Simulation summary

Calculations on Rh(CH₂CHCH₂)₂* on Rh(100) with RPBE//rev-vdW-DF2 (remark: the same calculation in rev-vdW-DF2 missed its lab check) yield a formation energy (against Rh(s), CH4(g) and H2(g)) of 6.41 eV.
Calculations on supported Bi_6 on the bare CoSi₂(111) surface terminated by the Si-Co-Si trilayer (lowest in energy among the flat-lying isomers) with r2SCAN+rVV10 yield a shortest Bi-Bi distance within the cluster of 3.24 Å, a shortest distance to a surface Co atom of 2.65 Å, a net Bader charge on the cluster of 0.82 e, a net Hirshfeld spin moment on the cluster of 0.0 μB and an adhesion energy against the free cluster frozen in this shape (positive if bound) of 14.20 eV.
Calculations on the dissociation step SiH₃N(CH₃)₂(a) → N(CH₃)₂(a) + SiH₃(a) on the Si-terminated Mo₃Si(110) slab with extra Si preadsorbed at an areal density of 8.9 nm⁻² (supercell area of 1.35 nm²) with optB88-vdW//rev-vdW-DF2 (remark: the same calculation in rev-vdW-DF2 missed its lab check on clean surfaces' barriers; it binds differently on the clean surface) yield an energy of the transition state less that on the clean surface, both relative to the gas of -0.17 eV.
Calculations on Hf on Y's site next to interstitial H in cubic Y2O3 (Ia-3) (charge -1, spin 1/2, on the Y site with 6 O at a mean 2.28 Å, about C1 symmetry, nucleus: Y with 6 O at 2.23 to 2.45 Å, with the most spin) with DFT-HSE06 (remark: hardly checked against measurements for such a metal; the orbital term is left out, and may be large; the isotropic part lacks core polarization) yield a principal ⁸⁹Y hyperfine value (smallest in size) of -30.7 MHz, a principal ⁸⁹Y hyperfine value (middle in size) of -32.0 MHz and a principal ⁸⁹Y hyperfine value (largest in size) of -42.5 MHz.
With HSE06 on r2SCAN geometries, we obtain for Co_i in amorphous Zn₂SiO₄ (average of the lowest-energy sites of the cells) (remark: not checked against measurements; a learned potential made the glass; charge or spin leaves the guest in some cells; an electronic state is unsure) a transition level above valence band (+2/0) of 3.46 eV.
With PBEsol on r2SCAN geometries, we obtain for dissolved Sn in HfC (Fm-3m) (rich limits set by the pure elements or spontaneous vacancies, ignoring other compounds) (remark: not checked against measurements) an equilibrium activation energy of diffusion as an interstitial, from its most stable site (Hf-rich) of 8.33 eV and an equilibrium activation energy of diffusion as an interstitial, from its most stable site (C-rich) of 9.54 eV.
With DFT-r2SCAN, we obtain for Mg diffusion along the Σ9 (114)[11̄0] STGB in bcc Mo (remark: this method missed its lab check) a segregation energy from its most stable site in bulk Mo (negative if bound) of -1.10 eV.
Calculations on interstitial F in Au (Fm-3m) (under 1 bar of F2, if no compound forms) with r2SCAN+rVV10 on rescaled r2SCAN geometries (remark: not checked against measurements; beyond the dilute limit, so only a formal value) yield a log10 of the solubility in F atoms per host atom (100 °C) of -1.9.
With binary-encounter-Bethe (BEB) theory on G0W0 levels//ωB97X-D3(BJ), we obtain for gaseous SiF2 (name: silicon difluoride) (remark: not checked against measurements) an electron energy at the peak of the ionization cross section of 95 eV.
Calculations on the aqueous cleavage of the Si-O bond of Si(NH2)3-OSiH3 (a cluster model of silicon oxynitride) by HO2⁻ (keeping its O-O bond) (3 additional explicit H₂O, etchant at 1 mol L⁻¹, associative reaction path) with LC-ωPBE-D3(BJ)/SMD//B3LYP-D4 (remark: this method missed its lab check) yield a Gibbs energy of the reactant complex relative to the separated reactants (25 °C) of 16.0 kJ/mol, a Gibbs energy of the first transition state relative to the separated reactants (Si-O forms and H transfer, 25 °C) of 53.7 kJ/mol, a Gibbs energy of the first intermediate relative to the separated reactants (adduct, 25 °C) of 13.0 kJ/mol, a Gibbs energy of the second transition state relative to the separated reactants (H transfer, 25 °C) of 20.4 kJ/mol, a Gibbs energy of the second intermediate relative to the separated reactants (adduct, 25 °C) of -11.8 kJ/mol and a Gibbs energy of the third transition state relative to the separated reactants (Si-O forms, 25 °C) of 53.2 kJ/mol.
With rev-vdW-DF2, we obtain for the band of the antisymmetric Si-Cl stretch of Cl bonded to Si (mixed with the skeletal bend at Si bonded to three Cl and O; 3 modes per cell) at the reacting site after the step Hf-O-H* + SiCl4 → Hf-O-SiCl3* + HCl (earlier: HfCl4 binds at O-H and loses Cl as HCl, then H2O replaces the grafted group's Cl with OH, releasing HCl (three times)) on α-cristobalite SiO2(101) with 4.9 single silanols per nm² (1.6 nm² cell) (remark: the product may have lower forms) a mean length of the stretching bonds of 2.046 Å.
Calculations on vanadium (V, which isn't a vacancy) on Al's site in wurtzite AlN (P63mc) (in its lowest form at each charge) with DFT-HSE06 (remark: not checked against measurements) yield a transition level above the valence band top at a hydrostatic volume change of -1.5% (+1/0) of 2.343 eV, a transition level above the valence band top at a hydrostatic volume change of +1.5% (+1/0) of 2.259 eV, a transition level above the valence band top at -2% biaxial strain in the (001) plane (+1/0) of 2.568 eV, a transition level above the valence band top at +2% biaxial strain in the (001) plane (+1/0) of 2.027 eV, a transition level above the valence band top at -1% strain under uniaxial stress along [100] (+1/0) of 2.360 eV and a transition level above the valence band top at +1% strain under uniaxial stress along [100] (+1/0) of 2.243 eV.
Calculations on the reaction Si-C + H2S → Si-SH + H-C of one molecule with one Si-C bond in amorphous SiOCN with 11% H (modelled as Si40O40N18C10H14) (at one 2.03 Å bond picked for a low transition state, with the attacked Si bonded to 1 O, 1 N and 2 C, and the leaving C to 4 Si at angles of 99°, 115° and 116° to the bond) with PBE0-D3(BJ) on r2SCAN+rVV10 geometries (remark: the glass is a bond-switching model) yield a calculated gap of the cell at Γ (before the molecule comes) of 6.04 eV, a calculated gap of the cell at Γ (with the molecule beside it, before it reacts) of 6.04 eV and a calculated gap of the cell at Γ (in the product) of 5.66 eV.
Calculations on the gas-phase abstraction Cu(iPr-amd) + OH → Cu(CH₃CH(CH₂)NC(CH₃)NCH(CH₃)CH₃) + H₂O (iPr-amd: N,N'-diisopropylacetamidinate) with ωB97X-D3(BJ) yield a reaction entropy at 298 K and 1 bar of 0.2 J/(mol K).
Calculations on a Si_Hf-Nᵢ pair in monoclinic HfO₂ (P2₁/c, no. 14) (charge +2, spin 1/2, about C1 symmetry, nucleus: N with 2 O at 1.30 to 1.32 Å and 1 Si at 1.78 Å, part of the defect and with the most spin) with DFT-HSE06 yield an isotropic ¹⁴N hyperfine coupling a of 40.2 MHz, an axial ¹⁴N hyperfine coupling b (A∥ = a + 2b) of 37.2 MHz, a quadrupole coupling eQVzz/h of ¹⁴N of 4.81 MHz, a field-gradient asymmetry η of 0.56, a net spin on the atom (in its Voronoi cell) of 0.586 electrons and a net s spin on the atom (in its PAW sphere) of 0.022 electrons.
Calculations on the band of the C-C stretch of CH2 bonded to C and Si (mixed with the C-C stretch of CH3 bonded to C; rock of CH3 bonded to C; the lower in wavenumber of 2 such; one mode per cell) at the reacting site after the step Si-H* + Si(nPr)Cl3 → Si-Si(nPr)Cl2* + HCl on Si(100)-(2×1), with one H on each dimer atom (1.2 nm² cell) with rev-vdW-DF2 (remark: not checked against measurements; the product may have lower forms) yield an infrared intensity (per cell, field normal to the surface) of 0.4 km/mol.
With optB86b-vdW on r2SCAN geometries, we obtain for Ca on Nb's site in Nb (Im-3m) (remark: not checked against measurements) a solution energy (against bulk Ca) of 2.48 eV.
With optB88-vdW on rev-vdW-DF2 geometries, we obtain for an ordered monolayer of the sulfonic acid C6H6O3S (R-SO3H → RSO3* + ½ H2, R = phenyl) on bare Ni(111) (3.21 molecules per nm², 1 per cell) (remark: not checked against measurements) a reaction energy per molecule (from the uncoated surface and the gas, negative if favourable) of -1.64 eV.
Calculations on a single Ag adatom on bare wurtzite ZnO(10-10) with HSE06+D3(BJ)//r2SCAN+rVV10 (remark: the same calculation in r2SCAN+rVV10 missed its lab check on metal adatoms) yield an adsorption energy from the free atom (negative if bound) of -1.129 eV.
With PBEsol on rescaled r2SCAN geometries, we obtain for a freestanding 0.57-nm-thick (001)-oriented thin film of TaP (I4₁md, no. 109) (thickness: 4 atomic layers, termination: asymmetric (Ta on top), top-side adsorbate: ordered H at 9 atoms/nm², temperature: 300 K, transport axis: in-plane <100> with the higher conductance) (remark: not checked against measurements; the relaxation wasn't fully converged; functionals differ widely on its moments) a ballistic conductance per width (Fermi level shifted by -0.2 eV) of 4.91 G₀/nm, a ballistic conductance per width (Fermi level shifted by -0.1 eV) of 5.15 G₀/nm, a ballistic conductance per width (Fermi level shifted by +0.1 eV) of 4.05 G₀/nm and a ballistic conductance per width (Fermi level shifted by +0.2 eV) of 3.13 G₀/nm.
Calculations on the point defect Cu_Hf in HfSiO₄ (I4₁/amd, no. 141) (charge -2, spin 1/2, about C2v symmetry, nucleus: O with 1 Si at 1.63 Å and 2 Hf at 2.11 to 2.30 Å, 4.49 Å from the atom with the most spin, mean of 2 alike) with r2SCAN on HSE06 geometries (remark: in a test radical the isotropic part was over 25% off the all-electron value) yield an isotropic ¹⁷O hyperfine coupling a of -3.12 MHz and an axial ¹⁷O hyperfine coupling b (A∥ = a + 2b) of -1.21 MHz.
Calculations on a hydroxyl's O at interstitial H (charge +1) in a-In–Ga–Zn–O with cation ratio In:Ga:Zn = 3:1:2 with LAK with a full core hole on r2SCAN geometries (remark: such values missed their lab check; a learned potential made the glass; some sites aren't minima in HSE06; some sites include a lasting rearrangement of the glass) yield an onset of the O K-edge absorption (where the cross-section reaches 0.25 Mb, with 1 eV broadening, calibrated to ZnO's measured peak, mean over 29 sites) of 533.48 eV, an onset of the O K-edge absorption (where the cross-section reaches 0.25 Mb, with 1 eV broadening, calibrated to ZnO's measured peak, lowest of 29 sites) of 532.79 eV, an onset of the O K-edge absorption (where the cross-section reaches 0.25 Mb, with 1 eV broadening, calibrated to ZnO's measured peak, highest of 29 sites) of 534.17 eV, a scatter (1σ) of the onset of the O K-edge absorption (over 29 sites) of 0.36 eV, an onset of the O K-edge absorption (where the cross-section reaches 0.25 Mb, with 1 eV broadening, calibrated to ZnO's measured peak, mean over the 3 sites where it's bonded to 2 In) of 533.33 eV and an onset of the O K-edge absorption (where the cross-section reaches 0.25 Mb, with 1 eV broadening, calibrated to ZnO's measured peak, mean over the 9 sites where it's bonded to 2 In and 1 Zn) of 533.43 eV.
Calculations on a Ga atom (bonded to 4 O; 3.29 Å from the defect) at an O vacancy with one H 2.6 Å away (charge -1; as H on metal; the missing O was bonded to 4 Ga; the metals nearest to the vacant site are Ga at 1.5 Å, Ga at 1.8 Å, Ga at 2.3 Å, Ga at 2.3 Å and Ga at 3.3 Å) in amorphous Ga₂O₃ with HSE06 on r2SCAN geometries (remark: such values missed their lab check; a learned potential made the glass; metals trap two of the electrons; the sign means little, as η is near 1) yield a quadrupole coupling C_Q of ⁷¹Ga of -24.3 MHz.
With HISS, we obtain for Si replacing Ga near the interface of Si₃N₄ on the polar GaN surfaces (5.9 Å into the GaN from its (0001) gallium-face interface with Si₃N₄ (interface 1)) (remark: one site in one model; shallow levels aren't counted) a stable charge across the gap of GaN of 1 e.